{"compound": "FePdNi(010)", "space_group": "No. 44", "system": "8.8 Å thick", "method": "DFT (PBEsol)", "net magnetization [μB/atom]": 1.31}
{"compound": "NiPS₃", "space_group": "No. 12", "system": "ultrathin sheet, 2 layers thick", "method": "PBE+D3(BJ)", "remark": "not the ground state; doubtful: the smearing may have much effect on the result", "net magnetization [μB/atom]": 0.39}
{"compound": "CoCuAl(110)", "space_group": "No. 216", "system": "9.7 Å thick", "method": "DFT (PBEsol)", "remark": "doubtful: the run may have ended in a false, metastable or unconverged electronic or spin state", "net magnetization [μB/atom]": 0.13}
{"compound": "BaSrSbVO6", "space_group": "Pm", "method": "DFT (PBE)", "net magnetization [μB/atom]": 0.07}
{"compound": "rock-salt NiO", "method": "DFT (r2SCAN)", "remark": "not the ground state", "net magnetization [μB/atom]": 1.00}
{"compound": "RuNiSi2", "system": "(110) film, about 8 Å thick, with V for the outermost Ru", "method": "DFT (LDA)", "net magnetization [μB/atom]": 0.17}
{"compound": "β-MnB(001)", "system": "4.1 Å thick", "method": "DFT (r2SCAN)", "net magnetization [μB/atom]": 1.51}
{"compound": "CoFe(010)", "space_group": "No. 11", "system": "11.8 Å thick", "method": "AM05", "net magnetization [μB/atom]": 2.20}
{"compound": "Co₃ZnF₈", "space_group": "No. 10", "method": "DFT (r2SCAN)", "net magnetization [μB/atom]": 0.75}
{"compound": "BaSrCoMnO5", "space_group": "Pmmm", "method": "WC", "net magnetization [μB/atom]": 0.64}
{"compound": "CrAu₄(110)", "space_group": "No. 87", "system": "4.6 Å thick", "method": "DFT (PBE)", "net magnetization [μB/atom]": 0.83}
{"compound": "rhombohedral CrCl₃", "system": "ultrathin sheet, 2 layers thick", "method": "PBE+D2", "net magnetization [μB/atom]": 0.75}
{"compound": "AgCrSeTe(11-20)", "space_group": "No. 160", "system": "4.3 Å thick", "method": "DFT (PBEsol)", "net magnetization [μB/atom]": 0.75}
{"compound": "HfFePb", "space_group": "No. 189", "method": "MS2", "net magnetization [μB/atom]": 0.33}
{"compound": "GdCl3", "space_group": "P63/m", "system": "(0001) surface, 4.1 Å film", "method": "DFT (PBE)", "net magnetization [μB/atom]": 1.75}
{"compound": "Cu₂SiO₄", "space_group": "No. 141", "method": "PBE+D3", "net magnetization [μB/atom]": 0.28}
{"compound": "orthorhombic MnP(001)", "system": "5.8 Å thick", "method": "DFT (PBE)", "net magnetization [μB/atom]": 1.03}
{"compound": "TiCrO₄(100)", "space_group": "No. 65", "system": "12.7 Å thick", "method": "DFT (PBEsol)", "net magnetization [μB/atom]": 0.33}
{"compound": "CoCu", "space_group": "No. 12", "method": "DFT (PBE)", "net magnetization [μB/atom]": 0.80}
{"compound": "Co₃Pd₂(001)", "space_group": "No. 12", "system": "8.2 Å thick", "method": "DFT (PBEsol)", "net magnetization [μB/atom]": 1.24}
{"compound": "Fe₃CoPtNi(11-20)", "space_group": "No. 156", "system": "7.9 Å thick", "method": "revPBE", "net magnetization [μB/atom]": 1.81}
{"compound": "NbV", "system": "(010)-oriented film, ~14 Å slab cut parallel to {110} of the cubic parent structure, with Cr occupying the outermost V sites", "method": "DFT (PBE)", "net magnetization [μB/atom]": 0.09}
{"compound": "FePtPd", "space_group": "No. 1", "method": "DFT (PBE)", "net magnetization [μB/atom]": 1.26}
{"compound": "fcc Ni(001)", "system": "8.7 Å thick", "method": "DFT (PBE)", "net magnetization [μB/atom]": 0.68}